Computed values

HSE gives a neutral Sr vacancy (8-fold site) in Sr8In2P in P-1 (33-atom cell) a density of states within about 0.4 eV of the Fermi energy of 0.676 states/eV per atom.
TM predicts that the neutral Al self-interstitial in orthorhombic AlPdY in Pnma (supercell of 24 atoms) has a density of states within about 0.4 eV of the Fermi energy of 0.556 states/eV per atom.
vdW-DF3-opt1 predicts that Ca4HfNb3N8 in R-3m has a density of states within about 0.4 eV of the Fermi energy of 0.301 states/eV per atom.
HSE predicts that trigonal Ba3NbO9TaTi in P3m1 has a density of states within about 0.4 eV of the Fermi energy of 0.193 states/eV per atom.
r2SCAN+rVV10 predicts that cubic Fe15Si in Pm-3m has a density of states within about 0.4 eV of the Fermi energy of 0.602 states/eV per atom, a near-EF spin polarization of -44.20 % and a highest spin moment of any atom of 2.818 μ_B.
GGA-PBEsol gives neutral C on the N site (site 4 of 5) in monoclinic CHf5N5Ti in Pm (supercell of 24 atoms) a density of states within about 0.4 eV of the Fermi energy of 0.291 states/eV per atom.
r²SCAN gives As on the N site (site 2 of 3) in monoclinic CN5Zr6 in C2/m (20% As doping) a density of states within about 0.4 eV of the Fermi energy of 0.278 states/eV per atom.
MS0 gives MoPt2Si3 in Pmc21 a density of states within about 0.4 eV of the Fermi energy of 0.196 states/eV per atom.